Computed values

Compound; Method; Remark; Result; observed
Ru (0001)/tetragonal HfO2 (101) interface; r2SCAN+rVV10 with HSE06 band edges; this method failed a lab check: a barrier's change between two metals on one substrate; "electron barrier 2.51 eV; hole barrier 3.79 eV"; -
Au (111)/CaMg2As2 (0001) interface; r2SCAN+rVV10 with HSE06 band edges; this method failed a lab check: a barrier's change between two metals on one substrate; "electron barrier 1.28 eV; hole barrier 0.566 eV"; -
Al (111)/SiO2 (101) [P41212] interface; r2SCAN+rVV10 with HSE06 band edges; this method failed a lab check: a barrier's change between two metals on one substrate; "electron barrier 2.61 eV; hole barrier 4.94 eV"; Al on SiO2 (amorphous): Schottky barrier for electrons = 3.2 eV (film, metal Fermi level to SiO2 conduction band edge, MOS structure)
Al (100)/CdZnTe2 (001) [zincblende (100)] interface; r2SCAN+rVV10 with HSE06 band edges; this method failed a lab check: a barrier's change between two metals on one substrate; "electron barrier 0.826 eV; hole barrier 0.704 eV"; -
Ag (111)/GaSb (111)A interface; r2SCAN+rVV10 with HSE06 band edges; this method failed a lab check: a barrier's change between two metals on one substrate; "electron barrier 0.379 eV; hole barrier 0.236 eV"; Ag on GaSb: Schottky barrier for electrons = 0.45 eV (300 K, n-type, highest reported value)
Pt3Ge (101)/NaBiO3 (0001) interface; r2SCAN+rVV10 with HSE06 band edges; this method failed a lab check: a barrier's change between two metals on one substrate; "electron barrier -0.362 eV; hole barrier 3.00 eV"; -
PdCu3 (111)/Na2Te (111) interface; r2SCAN+rVV10 with HSE06 band edges; this method failed a lab check: a barrier's change between two metals on one substrate; "electron barrier 0.806 eV; hole barrier 1.91 eV"; -
ML MoS2 in contact with Nb (100); r2SCAN+rVV10 with HSE06 band edges; "the sheet didn't stay whole; this method failed a lab check: a barrier's change between two contacts, against spectra"; "electron barrier 0.826 eV; hole barrier 1.25 eV"; -
Fm-3m Cu(111) on F-43m CuI(111)B, fit 3; r2SCAN+rVV10 with HSE06 band edges; this method failed a lab check: a barrier's change between two metals on one substrate; "electron barrier 2.02 eV; hole barrier 0.540 eV"; -
Ta2C (01-11)/GaP (110) interface; r2SCAN+rVV10 with HSE06 band edges; this method failed a lab check: a barrier's change between two metals on one substrate; "electron barrier 0.706 eV; hole barrier 1.51 eV"; -
V3B2 (100)/MgSb2O6 (001) interface; r2SCAN+rVV10 with HSE06 band edges; this method failed a lab check: a barrier's change between two metals on one substrate; "electron barrier 0.273 eV; hole barrier 3.00 eV"; -
interface between Pd (111) and tetragonal zirconia-structured ZrO2 (001); r2SCAN+rVV10 with HSE06 band edges; -; electron barrier 1.79 eV; -
ZrTe2 (0001)/AlN (10-10) interface; r2SCAN+rVV10 with HSE06 band edges; this method failed a lab check: a barrier's change between two metals on one substrate; "electron barrier 3.90 eV; hole barrier 1.75 eV"; -
interface between Pt (001) and Y2SiO5 (001); r2SCAN+rVV10 with HSE06 band edges; -; electron barrier 4.09 eV; -
Fm-3m Al(100) on R-3m B(11-20); r2SCAN+rVV10 with HSE06 band edges; this method failed a lab check: a barrier's change between two metals on one substrate; "electron barrier 1.49 eV; hole barrier 0.564 eV"; -
SiGe (110)/YSi interface; r2SCAN with HSE06 band edges; -; "electron barrier 0.707 eV; hole barrier 0.327 eV"; -
interface between Mg (0001) and MgF2 (110); r2SCAN+rVV10 with HSE06 band edges; -; electron barrier 2.03 eV; -
Ag (110)/CsBr (110) interface; r2SCAN+rVV10 with HSE06 band edges; this method failed a lab check: a barrier's change between two metals on one substrate; "electron barrier 2.37 eV; hole barrier 3.20 eV"; -
RuAl (110)/TiO2 (101) [I41/amd] interface; r2SCAN+rVV10 with HSE06 band edges; this method failed a lab check: a barrier's change between two metals on one substrate; "electron barrier 0.235 eV; hole barrier 3.36 eV"; -
Cu (111)/monoclinic Ga2O3 (100) interface; r2SCAN+rVV10 with HSE06 band edges; this method failed a lab check: a barrier's change between two metals on one substrate; "electron barrier 0.560 eV; hole barrier 3.61 eV"; Cu on Ga2O3 (β): Schottky barrier for electrons = 1.13 eV (n-type, doping 5-8E18 per cm3, e-beam evaporated contact, ideality factor 1.53, I-V)
interface between Cr (110) and NaTaO3 (001); r2SCAN+rVV10 with HSE06 band edges; -; electron barrier -0.0538 eV; -
interface between Ni (001) and HfSiO4 (101); r2SCAN+rVV10 with HSE06 band edges; -; electron barrier 3.52 eV; -
AlSb (110)/ScSi interface; r2SCAN with HSE06 band edges; "this method failed a lab check: a barrier's change between two contacts on one III–V crystal; this method failed a lab check: a barrier's change between two nitrides or other such compounds on Si or Ge"; "electron barrier 0.775 eV; hole barrier 0.797 eV"; -
I-4 Ni3P(110) on P4/nmm ThOTe(001); r2SCAN+rVV10 with HSE06 band edges; this method failed a lab check: a barrier's change between two metals on one substrate; "electron barrier -0.163 eV; hole barrier 0.705 eV"; -